First-principles data

Q: What does PBE+D3(BJ)-ATM give for In2Al2P3As (Cmm2)?
A: The elastic Debye temperature θ$_{D}$ is 350.2 K.

Task: estimate the DFT (PBEsol) result for WAlN$_{2}$ (P3m1).
Answer: elastic Debye temperature θ$_{D}$ 509.1 K

Q: What does SevenNet-l3i5 (machine-learned potential) give for PbSbAsO$_{6}$ (P$\bar{3}$1c)?
A: The elastic Debye temperature θ$_{D}$ is 362.5 K.

Task: estimate the PET-MAD-S 1.6 (machine-learned potential) result for Mg$_{2}$Zn$_{2}$H$_{5}$F$_{3}$ (Cm).
Answer: elastic Debye temperature θ$_{D}$ 440.0 K